Rh$_4$Sc$_3$Zn (R$\bar{3}$m), (10$\bar{1}$0) surface plane, 6.4 Å thin film / hybrid DFT (HSE06) / DOS within ~0.2 eV of E$_F$: 0.327 states/eV per atom
GaSb (I-4m2) / DFT (PBEsol) / DOS within ~0.2 eV of E$_F$: 0.386 states/eV per atom / mean Fermi velocity ⟨v$_F$⟩: 12.21 10⁵ m/s
Ni$_2$PdZr$_2$, (100)-oriented slab, with a thickness of about 10 Å, orientation given in the ordered crystal's own axes / hybrid DFT (HSE06) / DOS within ~0.2 eV of E$_F$: 0.482 states/eV per atom
Co$_4$Ga$_5$Mn (P4/mmm), (110) surface plane, 7.9 Å thin film / hybrid DFT (HSE06) / DOS within ~0.2 eV of E$_F$: 0.266 states/eV per atom / DOS spin polarization near E$_F$: 11.43 % / maximum local spin moment: 4.045 μB
CuNi$_2$Ru (P4/mmm), (110) surface plane, 3.6 Å thin film / DFT (r2SCAN) / DOS within ~0.2 eV of E$_F$: 1.180 states/eV per atom
NbPd (P4/mmm) / TASK / DOS within ~0.2 eV of E$_F$: 0.772 states/eV per atom / mean Fermi velocity ⟨v$_F$⟩: 5.391 10⁵ m/s
BiC$_2$GeTi$_4$ (P$\bar{6}$m2), (11$\bar{2}$0) surface plane, 6.3 Å thin film / DFT (PBEsol) / DOS within ~0.2 eV of E$_F$: 0.718 states/eV per atom
Pd$_5$Rh (Cmmm) / DFT (r2SCAN) / DOS within ~0.2 eV of E$_F$: 1.946 states/eV per atom